formula & case & functional & remark & initial-state O 1s binding-energy shift (relative to its element's mean in the defect-free film) [eV] & initial-state O 1s binding-energy shift (relative to the same atom without the defect) [eV] \\
\hline
a-InGaZnO$_4$ obtained at a quenching rate of 3 K ps⁻¹ & O atom (bonded to 1 In, 1 Ga and 2 Zn; 2.95 Å from the defect) at an O vacancy holding one H (charge +1; as H on metal; the missing O was bonded to 1 In, 1 Ga and 2 Zn; nearest metals Zn at 1.8 Å, In at 2.2 Å, Zn at 2.3 Å, Zn at 3.0 Å and Ga at 3.1 Å) & r²SCAN & not checked against measurements; a learned potential made the glass; without the cell's charged background, about 0.2 eV higher per unit of positive charge; with the core hole its sign may differ & 0.18 & 0.06 \\